| Crystal | Space group | Theory | Calculated band gap [eV] |
|---|---|---|---|
| silicon disulfide | P6322, hexagonal | HSE12s | 2.55 |